A Zn atom (bonded to 4 O at 1.89 to 2.14 Å) in amorphous InGaZnO4 (defect-free, quenched sample 6) was studied in r2SCAN with semicore states (remark: such values missed their lab check; a learned potential made the glass), where its ⁶⁷Zn NMR quadrupolar coupling parameter C_Q equals 20.9 MHz.